DFT results

Within r2SCAN+rVV10, ZrSiO4 (zirconium(IV) silicate) (I41/amd, No. 141) is found to have a CB to CB+1 separation ΔE at the CBM k-point of 0.12 eV, a smallest separation ΔE_min to the next band for near-edge hole states of 0.15 eV, a m_h* along the lightest direction of 1.82 m_0, a highest hole effective mass in any crystal direction of 6.00 m_0, a depth of the highest opposite-spin valence state below the valence band maximum of 0.00 eV and a separation ΔE between the top valence band and the next lower band at the hole band edge of 0.55 eV.
Within r2SCAN+rVV10, CaSmAlO4 (I4mm, No. 107) is found to have a CB to CB+1 separation ΔE at the CBM k-point of 1.97 eV, a smallest separation ΔE_min to the next band for near-edge hole states of 0.21 eV, a m_h* along the lightest direction of 0.84 m_0, a depth of the highest opposite-spin valence state below the valence band maximum of 0.00 eV and a separation ΔE between the top valence band and the next lower band at the hole band edge of 0.62 eV.
gadolinium zirconate pyrochlore was studied in r2SCAN+rVV10, where its CB to CB+1 separation ΔE at the CBM k-point equals 1.10 eV, its smallest separation ΔE_min to the next band for near-edge hole states equals 0.00 eV, its m_h* along the lightest direction equals 1.56 m_0, its highest hole effective mass in any crystal direction equals 1.56 m_0, its depth of the highest opposite-spin valence state below the valence band maximum equals 0.00 eV and its separation ΔE between the top valence band and the next lower band at the hole band edge equals 0.17 eV.
Within r2SCAN+rVV10, BaS3 (barium trisulfide) (P-421m, No. 113) is found to have a CB to CB+1 separation ΔE at the CBM k-point of 0.20 eV, a smallest separation ΔE_min to the next band for near-edge hole states of 0.00 eV, a m_h* along the lightest direction of 1.39 m_0, a highest hole effective mass in any crystal direction of 1.58 m_0, a depth of the highest opposite-spin valence state below the valence band maximum of 0.00 eV and a separation ΔE between the top valence band and the next lower band at the hole band edge of 0.00 eV.
Experiment gives AlSb (F-43m) a hole mass of 0.4 m_e (mean value). AlSb (F-43m) was studied in r2SCAN+rVV10, where its CB to CB+1 separation ΔE at the CBM k-point equals 0.39 eV, its smallest separation ΔE_min to the next band for near-edge hole states equals 0.00 eV, its m_h* along the lightest direction equals 0.38 m_0, its highest hole effective mass in any crystal direction equals 0.38 m_0, its depth of the highest opposite-spin valence state below the valence band maximum equals 0.00 eV and its separation ΔE between the top valence band and the next lower band at the hole band edge equals 0.00 eV.
cubic K2SiF6 (Fm-3m) was studied in r2SCAN+rVV10, where its CB to CB+1 separation ΔE at the CBM k-point equals 2.55 eV, its smallest separation ΔE_min to the next band for near-edge hole states equals 0.00 eV, its m_h* along the lightest direction equals 8.23 m_0, its highest hole effective mass in any crystal direction equals 8.23 m_0, its depth of the highest opposite-spin valence state below the valence band maximum equals 0.00 eV and its separation ΔE between the top valence band and the next lower band at the hole band edge equals 0.00 eV.
Mg2ZnS3 (Cc, No. 9) was studied in r2SCAN+rVV10, where its CB to CB+1 separation ΔE at the CBM k-point equals 1.18 eV, its smallest separation ΔE_min to the next band for near-edge hole states equals 0.00 eV, its m_h* along the lightest direction equals 0.99 m_0, its highest hole effective mass in any crystal direction equals 1.57 m_0, its depth of the highest opposite-spin valence state below the valence band maximum equals 0.00 eV and its separation ΔE between the top valence band and the next lower band at the hole band edge equals 0.01 eV.
CaMn2Bi2 (P21/m) was studied in r2SCAN+rVV10, where its CB to CB+1 separation ΔE at the CBM k-point equals 0.09 eV, its smallest separation ΔE_min to the next band for near-edge hole states equals 0.03 eV, its m_h* along the lightest direction equals 0.23 m_0, its highest hole effective mass in any crystal direction equals 2.64 m_0, its depth of the highest opposite-spin valence state below the valence band maximum equals 0.00 eV and its separation ΔE between the top valence band and the next lower band at the hole band edge equals 0.78 eV.
Al2Se3 (dialuminum triselenide) (Cc, No. 9) was studied in DFT (r2SCAN), where its CB to CB+1 separation ΔE at the CBM k-point equals 0.53 eV, its smallest separation ΔE_min to the next band for near-edge hole states equals 0.59 eV, its m_h* along the lightest direction equals 0.60 m_0, its highest hole effective mass in any crystal direction equals 5.05 m_0, its depth of the highest opposite-spin valence state below the valence band maximum equals 0.00 eV and its separation ΔE between the top valence band and the next lower band at the hole band edge equals 0.91 eV.
Ca4ZnO5 (R-3m, No. 166) was studied in r2SCAN+rVV10, where its CB to CB+1 separation ΔE at the CBM k-point equals 2.30 eV, its smallest separation ΔE_min to the next band for near-edge hole states equals 0.00 eV, its m_h* along the lightest direction equals 1.67 m_0, its highest hole effective mass in any crystal direction equals 2.63 m_0, its depth of the highest opposite-spin valence state below the valence band maximum equals 0.00 eV and its separation ΔE between the top valence band and the next lower band at the hole band edge equals 0.00 eV.
MgSbO2Cl (P21/m, No. 11) was studied in r2SCAN+rVV10, where its CB to CB+1 separation ΔE at the CBM k-point equals 1.13 eV, its smallest separation ΔE_min to the next band for near-edge hole states equals 0.22 eV, its m_h* along the lightest direction equals 0.67 m_0, its highest hole effective mass in any crystal direction equals 5.35 m_0, its depth of the highest opposite-spin valence state below the valence band maximum equals 0.00 eV and its separation ΔE between the top valence band and the next lower band at the hole band edge equals 0.60 eV.
LaCoN3 (C2/m, No. 12) was studied in r2SCAN+rVV10, where its CB to CB+1 separation ΔE at the CBM k-point equals 0.46 eV, its smallest separation ΔE_min to the next band for near-edge hole states equals 0.47 eV, its m_h* along the lightest direction equals 1.13 m_0, its highest hole effective mass in any crystal direction equals 21.86 m_0, its depth of the highest opposite-spin valence state below the valence band maximum equals 0.00 eV and its separation ΔE between the top valence band and the next lower band at the hole band edge equals 0.90 eV.
Within DFT (r2SCAN), ordered Mg0.8Hg0.2S (R3m, No. 160) is found to have a CB to CB+1 separation ΔE at the CBM k-point of 1.73 eV, a smallest separation ΔE_min to the next band for near-edge hole states of 0.00 eV, a m_h* along the lightest direction of 0.72 m_0, a depth of the highest opposite-spin valence state below the valence band maximum of 0.00 eV and a separation ΔE between the top valence band and the next lower band at the hole band edge of 0.00 eV.
γ-dicalcium germanate was studied in DFT (r2SCAN), where its CB to CB+1 separation ΔE at the CBM k-point equals 1.46 eV, its smallest separation ΔE_min to the next band for near-edge hole states equals 0.00 eV, its m_h* along the lightest direction equals 2.28 m_0, its highest hole effective mass in any crystal direction equals 29.82 m_0, its depth of the highest opposite-spin valence state below the valence band maximum equals 0.00 eV and its separation ΔE between the top valence band and the next lower band at the hole band edge equals 0.00 eV.
RbK2ScV2O8 (P-3m1, No. 164) was studied in r2SCAN+rVV10, where its CB to CB+1 separation ΔE at the CBM k-point equals 0.00 eV, its smallest separation ΔE_min to the next band for near-edge hole states equals 0.00 eV, its m_h* along the lightest direction equals 2.90 m_0, its highest hole effective mass in any crystal direction equals 2.97 m_0, its depth of the highest opposite-spin valence state below the valence band maximum equals 0.00 eV and its separation ΔE between the top valence band and the next lower band at the hole band edge equals 0.31 eV.
Within DFT (r2SCAN), NaNbO2 (P63/mmc, No. 194) is found to have a CB to CB+1 separation ΔE at the CBM k-point of 0.33 eV, a smallest separation ΔE_min to the next band for near-edge hole states of 0.23 eV, a m_h* along the lightest direction of 0.59 m_0, a highest hole effective mass in any crystal direction of 1.42 m_0, a depth of the highest opposite-spin valence state below the valence band maximum of 0.00 eV and a separation ΔE between the top valence band and the next lower band at the hole band edge of 0.48 eV.
CdAlSbTe (Pmn21, No. 31) was studied in r2SCAN+rVV10, where its CB to CB+1 separation ΔE at the CBM k-point equals 0.31 eV, its smallest separation ΔE_min to the next band for near-edge hole states equals 0.00 eV, its m_h* along the lightest direction equals 0.19 m_0, its highest hole effective mass in any crystal direction equals 1.90 m_0, its depth of the highest opposite-spin valence state below the valence band maximum equals 0.00 eV and its separation ΔE between the top valence band and the next lower band at the hole band edge equals 0.08 eV.
Within r2SCAN+rVV10, ordered Mg0.25Cd0.25Zn0.5S (I-42m, No. 121) is found to have a CB to CB+1 separation ΔE at the CBM k-point of 1.21 eV, a smallest separation ΔE_min to the next band for near-edge hole states of 0.00 eV, a m_h* along the lightest direction of 0.96 m_0, a highest hole effective mass in any crystal direction of 1.03 m_0, a depth of the highest opposite-spin valence state below the valence band maximum of 0.00 eV and a separation ΔE between the top valence band and the next lower band at the hole band edge of 0.00 eV.
ZnSnAsP (I212121, No. 24) was studied in r2SCAN+rVV10, where its CB to CB+1 separation ΔE at the CBM k-point equals 0.67 eV, its smallest separation ΔE_min to the next band for near-edge hole states equals 0.00 eV, its m_h* along the lightest direction equals 0.36 m_0, its highest hole effective mass in any crystal direction equals 0.40 m_0, its depth of the highest opposite-spin valence state below the valence band maximum equals 0.00 eV and its separation ΔE between the top valence band and the next lower band at the hole band edge equals 0.03 eV.
Within DFT (r2SCAN), AgGaOS (P21/c) is found to have a CB to CB+1 separation ΔE at the CBM k-point of 0.59 eV, a smallest separation ΔE_min to the next band for near-edge hole states of 0.00 eV, a m_h* along the lightest direction of 1.03 m_0, a highest hole effective mass in any crystal direction of 7.14 m_0, a depth of the highest opposite-spin valence state below the valence band maximum of 0.00 eV and a separation ΔE between the top valence band and the next lower band at the hole band edge of 0.26 eV.
Mg2ZnO3 (P-3m1) was studied in DFT (r2SCAN), where its CB to CB+1 separation ΔE at the CBM k-point equals 3.48 eV, its smallest separation ΔE_min to the next band for near-edge hole states equals 0.00 eV, its m_h* along the lightest direction equals 2.14 m_0, its highest hole effective mass in any crystal direction equals 5.63 m_0, its depth of the highest opposite-spin valence state below the valence band maximum equals 0.00 eV and its separation ΔE between the top valence band and the next lower band at the hole band edge equals 0.00 eV.
CdZn2O3 (Cc, No. 9) was studied in DFT (r2SCAN), where its CB to CB+1 separation ΔE at the CBM k-point equals 4.69 eV, its smallest separation ΔE_min to the next band for near-edge hole states equals 0.00 eV, its m_h* along the lightest direction equals 1.34 m_0, its highest hole effective mass in any crystal direction equals 2.12 m_0, its depth of the highest opposite-spin valence state below the valence band maximum equals 0.00 eV and its separation ΔE between the top valence band and the next lower band at the hole band edge equals 0.02 eV.
Within DFT (r2SCAN), InGa2N3 (Cmc21, No. 36) is found to have a CB to CB+1 separation ΔE at the CBM k-point of 2.68 eV, a smallest separation ΔE_min to the next band for near-edge hole states of 0.00 eV, a m_h* along the lightest direction of 1.40 m_0, a highest hole effective mass in any crystal direction of 1.81 m_0, a depth of the highest opposite-spin valence state below the valence band maximum of 0.00 eV and a separation ΔE between the top valence band and the next lower band at the hole band edge of 0.00 eV.
Within DFT (r2SCAN), Sr4(CN2)N2 (Pnma) is found to have a CB to CB+1 separation ΔE at the CBM k-point of 0.47 eV, a smallest separation ΔE_min to the next band for near-edge hole states of 0.00 eV, a m_h* along the lightest direction of 2.24 m_0, a highest hole effective mass in any crystal direction of 38.68 m_0, a depth of the highest opposite-spin valence state below the valence band maximum of 0.00 eV and a separation ΔE between the top valence band and the next lower band at the hole band edge of 0.00 eV.
Within r2SCAN+rVV10, wolframite InTaO4 (P2/c) is found to have a CB to CB+1 separation ΔE at the CBM k-point of 0.53 eV, a smallest separation ΔE_min to the next band for near-edge hole states of 0.04 eV, a m_h* along the lightest direction of 2.43 m_0, a highest hole effective mass in any crystal direction of 3.27 m_0, a depth of the highest opposite-spin valence state below the valence band maximum of 0.00 eV and a separation ΔE between the top valence band and the next lower band at the hole band edge of 0.25 eV.
Within DFT (r2SCAN), ordered Mg0.8Zn0.2O (C2/m, No. 12) is found to have a CB to CB+1 separation ΔE at the CBM k-point of 4.53 eV, a smallest separation ΔE_min to the next band for near-edge hole states of 0.03 eV, a m_h* along the lightest direction of 0.94 m_0, a highest hole effective mass in any crystal direction of 3.70 m_0, a depth of the highest opposite-spin valence state below the valence band maximum of 0.00 eV and a separation ΔE between the top valence band and the next lower band at the hole band edge of 0.38 eV.
Within DFT (r2SCAN), Ge2SiS6 (Ibam, No. 72) is found to have a CB to CB+1 separation ΔE at the CBM k-point of 0.40 eV, a smallest separation ΔE_min to the next band for near-edge hole states of 0.25 eV, a m_h* along the lightest direction of 0.92 m_0, a highest hole effective mass in any crystal direction of 4.00 m_0, a depth of the highest opposite-spin valence state below the valence band maximum of 0.00 eV and a separation ΔE between the top valence band and the next lower band at the hole band edge of 0.34 eV.
Within DFT (r2SCAN), Ag2InBSe4 (I-4) is found to have a CB to CB+1 separation ΔE at the CBM k-point of 1.67 eV, a smallest separation ΔE_min to the next band for near-edge hole states of 0.80 eV, a m_h* along the lightest direction of 0.70 m_0, a highest hole effective mass in any crystal direction of 1.46 m_0, a depth of the highest opposite-spin valence state below the valence band maximum of 0.00 eV and a separation ΔE between the top valence band and the next lower band at the hole band edge of 0.96 eV.
SiTe (Cmc21) was studied in DFT (r2SCAN), where its CB to CB+1 separation ΔE at the CBM k-point equals 1.23 eV, its smallest separation ΔE_min to the next band for near-edge hole states equals 0.30 eV, its m_h* along the lightest direction equals 0.26 m_0, its highest hole effective mass in any crystal direction equals 0.95 m_0, its depth of the highest opposite-spin valence state below the valence band maximum equals 0.00 eV and its separation ΔE between the top valence band and the next lower band at the hole band edge equals 1.17 eV.
Within r2SCAN+rVV10, ZnTiNb2O8 (P2) is found to have a CB to CB+1 separation ΔE at the CBM k-point of 0.58 eV, a smallest separation ΔE_min to the next band for near-edge hole states of 0.16 eV, a m_h* along the lightest direction of 2.24 m_0, a highest hole effective mass in any crystal direction of 7.11 m_0, a depth of the highest opposite-spin valence state below the valence band maximum of 0.00 eV and a separation ΔE between the top valence band and the next lower band at the hole band edge of 0.35 eV.
Mg4(CN2)N2 (Pnma, No. 62) was studied in DFT (r2SCAN), where its CB to CB+1 separation ΔE at the CBM k-point equals 0.85 eV, its smallest separation ΔE_min to the next band for near-edge hole states equals 0.00 eV, its m_h* along the lightest direction equals 0.37 m_0, its highest hole effective mass in any crystal direction equals 23.46 m_0, its depth of the highest opposite-spin valence state below the valence band maximum equals 0.00 eV and its separation ΔE between the top valence band and the next lower band at the hole band edge equals 0.07 eV.
CuBe2InS4 (I-42m, No. 121) was studied in DFT (r2SCAN), where its CB to CB+1 separation ΔE at the CBM k-point equals 0.84 eV, its smallest separation ΔE_min to the next band for near-edge hole states equals 0.00 eV, its m_h* along the lightest direction equals 1.02 m_0, its highest hole effective mass in any crystal direction equals 1.02 m_0, its depth of the highest opposite-spin valence state below the valence band maximum equals 0.00 eV and its separation ΔE between the top valence band and the next lower band at the hole band edge equals 0.00 eV.